Computed values

a bilayer of GaSe-type Ga2SeTe (Te-Ga-Ga-Se from the bottom) on SnSe2 midway between AbC AccA and AbC BaaB stacking (sites lettered from the bottom, anions in capitals, strained to a common lattice) was studied in DFT-LDA (remark: not checked against measurements; rough, as the gap is nearly or fully closed), where its energy relative to AbC AccA stacking equals 32.41 meV per unit cell, its d_int (distance between the layers' facing atomic planes) equals 3.203 Å and its potential step (top vacuum minus bottom vacuum) equals 150.8 mV.

Within r2SCAN+rVV10, a bilayer of GaSe-type Ga2SeTe (Te-Ga-Ga-Se from the bottom) on ZrSe2 in AbC BaaB stacking (sites lettered from the bottom, anions in capitals, strained to a common lattice) (remark: not checked against measurements; rough, as the gap is nearly or fully closed) is found to have an energy relative to AbC AccA stacking of 20.49 meV per unit cell, a d_int (distance between the layers' facing atomic planes) of 3.430 Å, a potential step (top vacuum minus bottom vacuum) of -287.4 mV, a rigid-layer shear mode frequency of 9.9 1/cm, a layer-breathing phonon frequency with the layers treated as rigid of 25.7 1/cm and an areal density of electrons transferred from the bottom to the top layer of -1.84 ×10¹² cm⁻².

Within HSE06-D3(BJ) on r2SCAN+rVV10 geometries, a bilayer of GaSe-type GaInSe2 (Se-In-Ga-Se from the bottom) on ZrSe2 in AbC CbbC stacking (sites lettered from the bottom, anions in capitals, strained to a common lattice) (remark: not checked against measurements; sensitive to the layer spacing, which this method didn't relax) is found to have an energy relative to AbC AccA stacking of 122.95 meV per unit cell.